Calculated properties

| Compound | System | Method | Remark | Result |
|---|---|---|---|---|
| Ir(111), with a quarter layer of O in fcc hollows (2×2) | C atom (in C2H5; bonded to 2 H and C, and to Ir of the surface) of reacted GaEt3 (split into C2H5Ga (on Ir and O), C2H5 (on O) and C2H5 (on Ir)), coverage 0.98 per nm² | RPBE ΔSCF on r²SCAN+rVV10 geometries | its lab check passed, but had no case like this; other products may be lower | E_B(C 1s) (E_F = 0, calibrated to one experimental line) 282.80 eV |
| bare RuAl(110) | C atom (in C5CrO5; bonded to O and Cr, and to 2 Ru and Al of the surface; one of 2 alike) of reacted Cr(CO)6 (split into C5CrO5 (on Al and Ru) and CO (on Al and Ru)), coverage 1.00 per nm² | RPBE ΔSCF on r²SCAN+rVV10 geometries | its lab check passed, but had no case like this; other products may be lower | E_B(C 1s) (E_F = 0, calibrated to one experimental line) 285.01 eV |
| bare C54-TiSi2(001) | C atom (bonded to 3 F and C; C-F 1.34 to 1.35 Å, C-C 1.52 Å) of intact adsorbed hexafluoroacetylacetone (enol), coverage 0.64 per nm² | PBEsol ΔSCF on r²SCAN+rVV10 geometries | its lab check passed, but had no case like this; the thin slab distorts; the surface is metastable, as it has a lower form | E_B(C 1s) (E_F = 0, calibrated to one experimental line) 292.13 eV |
| pristine TiN(100) | C atom (in C5H5; bonded to H and 2 C; one of 3 alike) of the adsorbed product of the step RuCp2 → Ru(C5H5)* + C5H5*, adsorbed at a surface density of 0.86 × 10¹⁴ per cm² | PBEsol ΔSCF on r²SCAN+rVV10 geometries | its lab check passed, but had no case like this; the product may have lower forms | E_B(C 1s) (E_F = 0, calibrated to one experimental line) 284.48 eV |
| H-terminated Si0.5Ge0.5(100)-(2×1) (one H per dimer atom) | C atom (in C2H5Zn; bonded to 3 H and C) of reacted ZnEt2 (split into C2H5Zn (on Ge) and C2H5 (on Si)), adsorbed at a surface density of 0.82 × 10¹⁴ per cm² | PBEsol ΔSCF on r²SCAN+rVV10 geometries | its lab check passed, but had no case like this; one random arrangement of the alloy; other products may be lower | C 1s binding energy (referenced to the vacuum level of the adsorbate-free surface, calibrated to one measured line) 289.74 eV |
| hydroxylated α-Al2O3(0001) (15.3 bridging OH/nm²) | C atom (bonded to 3 H and Al; one of 2 alike) of intact adsorbed AlMe2Cl, adsorbed at a surface density of 0.73 × 10¹⁴ per cm² | HSE06 ΔSCF on r²SCAN+rVV10 geometries | its lab check passed, but had no case like this | C 1s binding energy (referenced to the vacuum level of the adsorbate-free surface, calibrated to one measured line) 287.38 eV |
| CH3-terminated amorphous SiO2 (4.1 Si-CH3 nm⁻²) | C atom (in C2H4O; bonded to H, O and C, and to C of the surface) of reacted MeCHO (turned into C3H7O (with CH3 from the slab, on Si)), adsorbed at a surface density of 0.69 × 10¹⁴ per cm² | PBEsol ΔSCF on r²SCAN+rVV10 geometries | its lab check passed, but had no case like this; one small patch, and a learned potential made the glass; other products may be lower | C 1s binding energy (referenced to the vacuum level of the adsorbate-free surface, calibrated to one measured line) 291.23 eV |
| adsorbate-free CoSi2(111) cut to expose an intact Si-Co-Si sandwich layer | C atom (in C2CoNO3; bonded to O and Co; one of 2 alike) of reacted Co(CO)3(NO) (split into C2CoNO3 (on Co and Si) and CO (on Co)), adsorbed at a surface density of 0.91 × 10¹⁴ per cm² | PBEsol ΔSCF on r²SCAN+rVV10 geometries | its lab check passed, but had no case like this; other products may be lower | E_B(C 1s) (E_F = 0, calibrated to one experimental line) 286.40 eV |
| o-Hf0.5Zr0.5O2 layer with TiN(111) contacts on both sides and a surplus of 5.6 O atoms per nm² | added C atom (bonded to 3 Ti at 2.09 to 2.17 Å and 2 Zr at 2.17 to 2.82 Å; 1.4 Å outside the electrode's outer plane that the polarization points away from) at C on O's site (1.4 Å outside the electrode's outer plane that the polarization points away from) in a stack | r²SCAN ΔSCF | atoms' shifts narrowly missed their lab check; one small model of the interface; the oxide has a head-to-head domain wall; the oxide's binding energies are probably too high | E_B(C 1s) relative to E_F, calibrated to one measured peak 282.08 eV |
| β-Si3N4(0001) with 6.0 F and 6.0 NH per nm² | C atom (in C4H12HfO4; bonded to 3 H and O; C-O 1.45 Å) of reacted Hf(OMe)4 (turned into C4H12FHfO4 (with F from the slab, on Si)), coverage 0.67 per nm² | HSE06 ΔSCF on r²SCAN+rVV10 geometries | its lab check passed, but had no case like this; other products may be lower | C 1s binding energy (referenced to the vacuum level of the adsorbate-free surface, calibrated to one measured line) 292.00 eV |
| pristine NiAl(110) | C atom (bonded to 3 H and C; one of 3 alike) of intact adsorbed tBuNH2, adsorbed at a surface density of 1.08 × 10¹⁴ per cm² | RPBE ΔSCF on r²SCAN+rVV10 geometries | its lab check passed, but had no case like this; the hole is probably overscreened in this small cell | E_B(C 1s) (E_F = 0, calibrated to one experimental line) 285.15 eV |
| amorphous InGaZnO4 with 6.9 OH per nm² | C atom (in C2H6Ga; bonded to 3 H and Ga; one of 2 alike) of reacted GaMe3 (split into C2H6Ga (on O) and CH3 (on Ga)), coverage 0.86 per nm² | r²SCAN ΔSCF on r²SCAN+rVV10 geometries | its lab check passed, but had no case like this; one small patch, and a learned potential made the glass; the surface is metastable, as it has a lower form; other products may be lower | C 1s binding energy (referenced to the vacuum level of the adsorbate-free surface, calibrated to one measured line) 288.57 eV |
| fluorinated m-HfO2(-111) slab with 18.3 F atoms per nm² of surface | C atom (bonded to 3 H and Si; one of 3 alike) of intact adsorbed SiMe3Cl, adsorbed at a surface density of 0.76 × 10¹⁴ per cm² | PBEsol ΔSCF on r²SCAN+rVV10 geometries | its lab check passed, but had no case like this; the surface is metastable, as it has a lower form; a bond of the surface opens | C 1s binding energy (referenced to the vacuum level of the adsorbate-free surface, calibrated to one measured line) 290.93 eV |
| hydroxylated (001) surface of anatase TiO2 with 4.7 terminal OH groups per nm² | C atom (in C4H13N2OTi; bonded to 3 H and N; one of 4 alike) of the adsorbed product of the step O-Ti(NMe2)3* + H2O → O-Ti(NMe2)2(OH)* + HNMe2 (earlier: Ti(NMe2)4 binds at O-H and loses NMe2 as HNMe2), adsorbed at a surface density of 0.78 × 10¹⁴ per cm² | PBEsol ΔSCF on r²SCAN+rVV10 geometries | its lab check passed, but had no case like this; the real surface's full reconstruction is left out; the product may have lower forms | C 1s binding energy (referenced to the vacuum level of the adsorbate-free surface, calibrated to one measured line) 290.79 eV |
| bare (111)-oriented copper surface | C atom (bonded to 2 H and C, and to Cu of the surface; one of 2 alike) of intact adsorbed C2H4, adsorbed at a surface density of 1.14 × 10¹⁴ per cm² | r²SCAN ΔSCF on r²SCAN+rVV10 geometries | - | E_B(C 1s) (E_F = 0, calibrated to one experimental line) 284.00 eV |
| bare (0001)-oriented ruthenium surface | C atom (bonded to 2 H, O and C) of intact adsorbed EtOH, adsorbed at a surface density of 0.99 × 10¹⁴ per cm² | PBEsol ΔSCF on r²SCAN+rVV10 geometries | - | E_B(C 1s) (E_F = 0, calibrated to one experimental line) 286.18 eV |